K2NaIF2 (space group #123) was studied in r²SCAN, where its mode-averaged longitudinal polar-optical phonon energy equals 26 meV.